Within PBEsol on r²SCAN geometries, slip by 1/6[11-2] on the (111) plane in copper (Cu) (space group Fm-3m, no. 225) (remark: not checked against measurements) is found to have an unstable SFE with out-of-plane relaxation only of 191 mJ/m² and a γ-surface energy at the full slip vector, atoms relaxed only perpendicular to the slip plane of 45.5 mJ/m².
Within HSE06-D3(BJ)//r²SCAN+rVV10, the reaction H* + H* → H2(g) (recombinative desorption) at two neighbouring top atoms (Si-H and Si-H) on hydrogen-passivated silicon (111) surface (1.15 nm² surface cell) (remark: r2SCAN+rVV10 missed its lab check on barriers) is found to have a reaction barrier of 2.41 eV, a reverse barrier from the adsorbed products of 0.15 eV and a max(Ej − Ei) over all states i and later states j of the reaction path, including the desorbed state of 2.41 eV.